With DD-PBE0 on HSE06 geometries, we obtain for the F_i-C_Si associate in c-silicon (charge 0, spin 1/2, about Cs symmetry, nucleus: F with 2 Si at 1.75 to 1.83 Å, part of the defect, 1.83 Å from the atom with the most spin) (remark: this charge is never the stable one; probably depends on the cell's size) a N↑ − N↓ in the atom's Voronoi cell of 0.018 electrons.

Calculations on monoclinic (P21/c) Hf0.5Zr0.5O2 with Y on 6.25% of the cation sites, Ce on 3.12% of the cation sites and compensating vacancies on 1.56% of the O sites (stress-free, one quasi-random Zr15Hf14Y2CeO63 cell) with DFT-r2SCAN (remark: not checked against measurements) yield an energy difference from the polar Pca2_1 phase, E − E(Pca2_1) of -37.5 meV per formula unit.

Calculations on the splitting of SiH3SiH2SiH2* into SiH2SiH2* and SiH3* on the tetragonal MoSi2(112) surface with silicon as the outermost layer with RPBE//rev-vdW-DF2 yield an E_a from the adsorbed reactant of 0.93 eV.

With RPBE//r2SCAN+rVV10, we obtain for the reaction O-H* + SiHCl3 → O-SiCl3* + H2 (first ligand exchange) on a-SiO2 at a surface coverage of 4.1 OH/nm² (1.45 nm² cell) (remark: r2SCAN+rVV10 missed its lab check on barriers; one patch of a glass that a learned potential made) an activation energy from the adsorbed state of 1.18 eV, a barrier height measured from the separated reactants of 1.42 eV, an E_a,rev (from adsorbed products) of 1.90 eV and an overall energy barrier including desorption (largest rise from any state to a subsequent one) of 1.42 eV.

Calculations on an O atom (bonded to 1 Ga and 2 Zn; 3.39 Å from the defect) at interstitial H (charge +1; as a hydroxyl; nearest metals Ga at 2.3 Å, Zn at 2.4 Å, Zn at 2.5 Å, Ga at 2.6 Å and Zn at 3.2 Å) in InGaZnO4 (amorphous, quench rate = 3 K/ps) with DFT-r2SCAN (remark: not checked against measurements; a learned potential made the glass; without the cell's charged background, about 0.2 eV higher per unit of positive charge; with the core hole its sign may differ) yield an initial-state O 1s core-level binding energy shift relative to the O average in the defect-free film of -0.07 eV and a ΔE_B(O 1s, initial state) with respect to the same site in the defect-free cell of -0.01 eV.

Calculations on Ru⁻ formation from gaseous Ru(OAc) by electron attachment with loss of neutral OAc with B2GP-PLYP-D3(BJ)//ωB97X-D3(BJ) (remark: not checked against measurements; an atom's spin-orbit lowering may be too small) yield a thermodynamic threshold energy at 0 K of 2.75 eV.

With transition-state theory on r2SCAN+rVV10, we obtain for H2 adsorbed on a full inhibitor layer of (dimethylamino)trimethylsilane (bound by SiMe3(NMe2) + H* → SiC3H9* + C2H7N; 3.0 per nm²) on hydroxylated m-ZrO2(-111) with 4.5 bridging OH/nm² (1.33 nm² cell) (remark: this method missed its lab check on layers' densities and losses) a log₁₀ of the Arrhenius prefactor for desorption of the intact molecule, in s⁻¹, at 250 °C of 10.9, a decadic logarithm of the molecular desorption rate constant in s⁻¹ at 150 °C of 11.6, a decadic logarithm of the molecular desorption rate constant in s⁻¹ at 250 °C of 11.5, a decadic logarithm of the molecular desorption rate constant in s⁻¹ at 350 °C of 11.3 and a decadic logarithm of the molecular desorption rate constant in s⁻¹ at 450 °C of 11.3.

Calculations on an isolated pair of neutral N and Cd atoms (lowest electronic state found, relative to the separate atoms) with scalar-relativistic r2SCAN (remark: not checked against measurements) yield a V(r = 0.45 Å) of 943.6 eV, a V(r = 0.5 Å) of 699.9 eV, a V(r = 0.6 Å) of 386.8 eV, a V(r = 0.7 Å) of 220.4 eV, a V(r = 0.8 Å) of 131.2 eV and a V(r = 0.9 Å) of 80.98 eV.

Calculations on gaseous P(O)H⁻ (doublet, anion of: hydridooxophosphorus) with ωB97X-D3(BJ) yield a net Hirshfeld charge on the P atom of -0.34 e, a net Hirshfeld charge on the O atom of -0.54 e, a net Hirshfeld charge on the H atom of -0.12 e, a spin population (Hirshfeld) of the phosphorus atom of 0.70, a spin population (Hirshfeld) of the oxygen atom of 0.26 and a spin population (Hirshfeld) of the hydrogen atom of 0.04.

With r2SCAN+rVV10, we obtain for bis(ethylcyclopentadienyl)ruthenium adsorbed on bare Ru(0001) (1.01 nm² cell) (remark: crowded by its periodic images; the adsorbed molecule has a nearly broken bond) a change in surface dipole moment per simulation cell upon adsorption (positive when its positive end faces outward) of 0.98 e Å, a ΔΦ of -1.78 eV, a ZPE correction to E_ads of -0.21 eV and a harmonic adsorption entropy at 250 °C and 1 bar of -201 J/(mol K).

With B2GP-PLYP-D3(BJ)//ωB97X-D3(BJ), we obtain for gaseous Cu(OMe) (name: methoxocopper) (remark: not checked against measurements) an IE_v of 8.65 eV, an adiabatic ionization energy of 8.45 eV, an E(neutral) − E(anion) with both at the neutral equilibrium geometry of 0.98 eV, an EA_adiab of 1.02 eV and an E(neutral) − E(anion) at the anion's equilibrium geometry of 1.14 eV.

With B2GP-PLYP-D3(BJ)//ωB97X-D3(BJ), we obtain for the gas-phase dissociative ionization e⁻ + GeH2(NHMe2) → GeH(NHMe2) + H⁺ + 2 e⁻ (remark: not checked against measurements) a thermodynamic threshold energy at 0 K of 16.53 eV.